Computed values

Compound	Case	Functional	Remark	Electric quadrupole coupling constant C_Q of the O-17 nucleus [MHz]
InGaZnO4 (amorphous, low density, 5.53 g/cm³)	O atom (bonded to 1 In and 2 Ga at 1.84 to 2.23 Å), defect-free, quenched sample 4	r2SCAN with semicore states	such values missed their lab check; a learned potential made the glass; the sign means little, as η is near 1	5.16